formula; space group; case; functional; remark; result
wurtzite aluminum nitride; -; substitutional Tc impurity at the Al site, total magnetic moment 0 μB for q = 0 and 1 μB for q = -1, metastable configuration at q = -1; HSE06 + one-dimensional multiphonon theory; "from an extrapolated curve; such values missed their lab check badly, and real capture can be far faster"; "electron-capture cross section of the 0 charge state at 300 K, direct multiphonon process 9.4e-18 cm²; electron-capture cross section of the 0 charge state at 150 K, direct multiphonon process 1.1e-17 cm²; electron-capture cross section of the 0 charge state at 450 K, direct multiphonon process 1e-17 cm²; electron capture coefficient Cn at 300 K by direct multiphonon capture, initial charge state 0 2e-10 cm³/s; thermal activation energy of σn near 300 K, electron capture at q = 0 0.00 eV"
wurtzite gallium nitride; -; N vacancy complexed with a substitutional P impurity at the N site, net magnetization 1 μB (q = +2), 0 μB (q = +1); r2SCAN + one-dimensional multiphonon theory with HSE06 coupling; "one charge is never the lowest (negative U); one charge would lose its carrier to a band; such values missed their lab check badly, and real capture can be far faster"; direct non-radiative multiphonon capture cross-section for holes at 300 K, defect initially in charge state +1 2.2e-21 cm²
4H-silicon carbide; -; substitutional Mg impurity at the Si site complexed with a substitutional Ge impurity at the Si site, Si(h) and Si(k) sites, total magnetization 2 μ_B (q = 0) and 1 μ_B (q = -1); r2SCAN + one-dimensional multiphonon theory with HSE06 coupling; "the pair isn't bound at some charges; such values missed their lab check badly, and real capture can be far faster"; direct non-radiative multiphonon capture cross-section for holes at 300 K, defect initially in charge state -1 2.2e-14 cm²
IGZO (InGaZnO4); P2/m; substitutional N impurity at the O site complexed with a substitutional Li impurity at the Zn site, ordered-cation cell, O site, neighbours 2 Ga + 2 Zn, d_avg = 2.03 Å, M = 0 μB (q = 0), M = 1 μB (q = -1), metastable at q = 0; HSE06 + one-dimensional multiphonon theory; "one charge is never the lowest (negative U); a lower electronic state was found; other routes probably dominate; near or past the s-wave limit, so it only shows fast capture; such values missed their lab check badly, and real capture can be far faster"; "direct non-radiative multiphonon capture cross-section for holes at 300 K, defect initially in charge state -1 8e-15 cm²; direct non-radiative multiphonon capture cross-section for holes at 150 K, defect initially in charge state -1 9.1e-15 cm²; direct non-radiative multiphonon capture cross-section for holes at 450 K, defect initially in charge state -1 7.7e-15 cm²; hole trapping coefficient at 300 K via direct multiphonon emission, trap charge state -1 prior to capture 6.5e-08 cm³/s; local Arrhenius activation energy of the cross-section for capturing a hole at charge -1, near 300 K 0.00 eV"